Calculated properties

Within B2GP-PLYP-D3(BJ)//ωB97X-D3(BJ), the gas-phase dissociative ionization e⁻ + BCl2(NHtBu) → BCl(NHtBu)⁺ + Cl + 2 e⁻ (remark: not checked against measurements) is found to have a thermochemical threshold energy at 0 K of 11.25 eV.
Within B2GP-PLYP-D3(BJ)//ωB97X-D3(BJ), the gas-phase ion-pair formation e⁻ + Ir(MeCp)2 → Ir(MeCp)⁺ + MeCp⁻ + e⁻ (remark: not checked against measurements) is found to have a thermochemical threshold energy at 0 K of 9.45 eV.
the gas-phase DEA reaction e⁻ + TaI → Ta⁻ + I was studied in B2GP-PLYP-D3(BJ)//ωB97X-D3(BJ) (remark: not checked against measurements; includes a large, rough spin-orbit shift; a ground state's spin is unsure; an atom's spin-orbit lowering may be too small), where its thermochemical threshold energy at 0 K equals 2.70 eV.
the loss of O⁻ from PO<sub>2</sub>Cl on gas-phase electron attachment to leave neutral POCl was studied in ωB97M-V//ωB97X-D3(BJ) (remark: not checked against measurements), where its thermochemical threshold energy at 0 K equals 3.31 eV.
dissociative ionization of gas-phase GaH(OH)<sub>2</sub> by electron impact to give Ga(OH)<sub>2</sub>⁺ + H + 2e⁻ was studied in PBE0-D3(BJ)//ωB97X-D3(BJ) (remark: not checked against measurements), where its thermochemical threshold energy at 0 K equals 11.03 eV.
the gas-phase dissociative electron attachment e⁻ + nPrNH2 → C2H5⁻ + CH2NH2 (parent molecule: propylamine) was studied in r2SCAN-D4//ωB97X-D3(BJ) (remark: not checked against measurements), where its thermochemical threshold energy at 0 K equals 3.47 eV.
the gas-phase dissociative ionization e⁻ + AlH2(NEtMe) → AlH(NEtMe)⁺ + H + 2 e⁻ was studied in r2SCAN-D4//ωB97X-D3(BJ) (remark: not checked against measurements), where its thermochemical threshold energy at 0 K equals 9.78 eV.
Within ωB97M-V//ωB97X-D3(BJ), the gas-phase dissociative ionization e⁻ + Zr(MeCp)Me → ZrMe⁺ + MeCp + 2 e⁻ (remark: not checked against measurements) is found to have a thermochemical threshold energy at 0 K of 10.63 eV.
Within r2SCAN-D4//ωB97X-D3(BJ), the gas-phase ion-pair dissociation e⁻ + SiFCl<sub>2</sub>Br → SiFClBr⁺ + Cl⁻ + e⁻ (remark: not checked against measurements) is found to have a thermochemical threshold energy at 0 K of 9.20 eV.
Within PBE0-D3(BJ)//ωB97X-D3(BJ), the Si(O)H⁺ (isomerized) + OH + 2e⁻ channel in electron-impact ionization of gas-phase Si(O)H(OH) (remark: not checked against measurements) is found to have a thermochemical threshold energy at 0 K of 11.61 eV.
the loss of H⁻ from InHI<sub>2</sub> on gas-phase electron attachment to leave neutral InI<sub>2</sub> was studied in ωB97M-V//ωB97X-D3(BJ) (remark: not checked against measurements), where its thermochemical threshold energy at 0 K equals 1.96 eV.
Within r2SCAN-D4//ωB97X-D3(BJ), the gas-phase dissociative electron attachment e⁻ + InH2(SiMe3) → InH(SiMe3)⁻ + H (remark: not checked against measurements) is found to have a thermochemical threshold energy at 0 K of 1.53 eV.